We ran r2SCAN+U on FrZnNiF6 (space group Imma) and found that its mean Bader charge (Fr) is 0.96 e, its mean Bader charge (Zn) is 1.56 e, its mean Bader charge (Ni) is 1.75 e and its mean Bader charge (F) is -0.71 e. We ran r2SCAN+rVV10 on Ag₅AsSe₄Cl₂ (space group #38) and found that its mean Bader charge (Ag) is 0.44 e, its mean Bader charge (As) is 0.62 e, its mean Bader charge (Se) is -0.39 e and its mean Bader charge (Cl) is -0.61 e. We ran r2SCAN on Ni₂RuRh₅ (space group #139) and found that its mean Bader charge (Ni) is 0.24 e, its mean Bader charge (Ru) is 0.14 e and its mean Bader charge (Rh) is -0.12 e. When YPdAl₄Ge₂ (space group #166) is calculated with r2SCAN, the mean Bader charge (Y) is 1.71 e, the mean Bader charge (Pd) is -3.91 e, the mean Bader charge (Al) is 1.75 e and the mean Bader charge (Ge) is -2.40 e. When Ba3Cu2Zn4 (space group P-6m2) is calculated with r2SCAN, the mean Bader charge (Ba) is 1.16 e, the mean Bader charge (Cu) is -0.66 e and the mean Bader charge (Zn) is -0.54 e. When ordered MgRuSn₀.₅Ge₀.₅ (space group #99) is calculated with r2SCAN, the mean Bader charge (Mg) is 1.58 e, the mean Bader charge (Ru) is -1.00 e, the mean Bader charge (Sn) is -0.58 e and the mean Bader charge (Ge) is -0.57 e. When ThNi2B2C (space group I4/mmm) is calculated with r2SCAN, the mean Bader charge (Th) is 2.00 e, the mean Bader charge (Ni) is -0.18 e, the mean Bader charge (B) is 0.41 e and the mean Bader charge (C) is -2.48 e. We ran r2SCAN on Sc₂Pd₃Zn₂ (space group #12) and found that its mean Bader charge (Sc) is 1.63 e, its mean Bader charge (Pd) is -1.09 e and its mean Bader charge (Zn) is 0.00 e. We ran r2SCAN+rVV10 on RbYMgTe₃ (space group #63) and found that its mean Bader charge (Rb) is 0.81 e, its mean Bader charge (Y) is 1.88 e, its mean Bader charge (Mg) is 1.60 e and its mean Bader charge (Te) is -1.43 e. We ran r2SCAN on CrFe₂AlB₄ (space group #47) and found that its mean Bader charge (Cr) is 1.10 e, its mean Bader charge (Fe) is -0.10 e, its mean Bader charge (Al) is 1.87 e and its mean Bader charge (B) is -0.69 e. We ran r2SCAN on Ba₂Sn (space group #62) and found that its mean Bader charge (Ba) is 1.11 e and its mean Bader charge (Sn) is -2.23 e. When Sr₂ZnReO₆ (space group #87) is calculated with r2SCAN, the mean Bader charge (Sr) is 1.64 e, the mean Bader charge (Zn) is 1.42 e, the mean Bader charge (Re) is 2.81 e and the mean Bader charge (O) is -1.25 e. When GeSbS (space group #12) is calculated with r2SCAN+rVV10, the mean Bader charge (Ge) is 0.62 e, the mean Bader charge (Sb) is 0.17 e and the mean Bader charge (S) is -0.79 e. We ran r2SCAN+U on ZnNiPdF₆ (space group #163) and found that its mean Bader charge (Zn) is 1.52 e, its mean Bader charge (Ni) is 1.49 e, its mean Bader charge (Pd) is 1.37 e and its mean Bader charge (F) is -0.73 e. When SrMg₉Cu₃ (space group #12) is calculated with r2SCAN, the mean Bader charge (Sr) is 1.21 e, the mean Bader charge (Mg) is 1.00 e and the mean Bader charge (Cu) is -3.41 e. When Sc₂MnAl (space group #123) is calculated with r2SCAN, the mean Bader charge (Sc) is 1.31 e, the mean Bader charge (Mn) is -1.29 e and the mean Bader charge (Al) is -1.33 e. When La2ScRh4As3 (space group P-4m2) is calculated with r2SCAN, the mean Bader charge (La) is 1.53 e, the mean Bader charge (Sc) is 1.49 e, the mean Bader charge (Rh) is -0.72 e and the mean Bader charge (As) is -0.57 e. We ran r2SCAN on Ca₂CoIr₃Ge₄ (space group #115) and found that its mean Bader charge (Ca) is 1.44 e, its mean Bader charge (Co) is -0.07 e, its mean Bader charge (Ir) is -1.25 e and its mean Bader charge (Ge) is 0.23 e. We ran r2SCAN on Pb3P4O13 (space group P-1) and found that its mean Bader charge (Pb) is 1.57 e, its mean Bader charge (P) is 3.86 e and its mean Bader charge (O) is -1.55 e. When VCoIrAl (space group F-43m) is calculated with r2SCAN, the mean Bader charge (V) is 1.22 e, the mean Bader charge (Co) is -0.46 e, the mean Bader charge (Ir) is -2.83 e and the mean Bader charge (Al) is 2.07 e. When Rb₃Tl₂S₄ (space group #15) is calculated with r2SCAN+rVV10, the mean Bader charge (Rb) is 0.82 e, the mean Bader charge (Tl) is 0.75 e and the mean Bader charge (S) is -0.99 e. When LiEr2(SO4)2F3 (space group Pbcn) is calculated with r2SCAN, the mean Bader charge (Li) is 0.93 e, the mean Bader charge (Er) is 2.38 e, the mean Bader charge (S) is 4.13 e, the mean Bader charge (O) is -1.44 e and the mean Bader charge (F) is -0.82 e. When Tl₂AgAsSe₄ (space group #1) is calculated with r2SCAN+rVV10, the mean Bader charge (Tl) is 0.54 e, the mean Bader charge (Ag) is 0.27 e, the mean Bader charge (As) is 0.57 e and the mean Bader charge (Se) is -0.48 e. We ran r2SCAN on CeScS₃ (space group #62) and found that its mean Bader charge (Ce) is 1.93 e, its mean Bader charge (Sc) is 1.87 e and its mean Bader charge (S) is -1.27 e. When Li₃FeH₇ (space group #8) is calculated with r2SCAN, the mean Bader charge (Li) is 0.89 e, the mean Bader charge (Fe) is 0.52 e and the mean Bader charge (H) is -0.46 e. We ran r2SCAN on Fe2Ni3Pt2 (space group C2/m) and found that its mean Bader charge (Fe) is 0.66 e, its mean Bader charge (Ni) is 0.13 e and its mean Bader charge (Pt) is -0.85 e. When RbGeI₂Br (space group #8) is calculated with r2SCAN+rVV10, the mean Bader charge (Rb) is 0.88 e, the mean Bader charge (Ge) is 0.80 e, the mean Bader charge (I) is -0.54 e and the mean Bader charge (Br) is -0.61 e. We ran r2SCAN on Sr₃In₄ (space group #71) and found that its mean Bader charge (Sr) is 1.32 e and its mean Bader charge (In) is -0.99 e. We ran r2SCAN+rVV10 on La(OH)Br2 (space group P21/m) and found that its mean Bader charge (La) is 2.12 e, its mean Bader charge (O) is -1.30 e, its mean Bader charge (H) is 0.59 e and its mean Bader charge (Br) is -0.71 e. We ran r2SCAN+rVV10 on C6H10Cl4CuN8 (space group P21/c) and found that its mean Bader charge (Cu) is 1.08 e, its mean Bader charge (C) is 0.52 e, its mean Bader charge (N) is -0.45 e, its mean Bader charge (H) is 0.13 e and its mean Bader charge (Cl) is -0.46 e. We ran r2SCAN+rVV10 on tetragonal PdBi₂ and found that its mean Bader charge (Pd) is -0.44 e and its mean Bader charge (Bi) is 0.22 e. We ran r2SCAN+rVV10 on C₁₆H₁₃BrO₂ (space group #4) and found that its mean Bader charge (C) is 0.10 e, its mean Bader charge (H) is 0.07 e, its mean Bader charge (O) is -1.18 e and its mean Bader charge (Br) is -0.08 e.